First-principles data

monoclinic ordered Ba0.5Sr0.5CO3 in Pm / HSE (remark: doubtful: it includes the strain energy of another functional's geometry) / ΔE_mix vs. P21/m BaCO3 and P21/m SrCO3: 9.555 meV per atom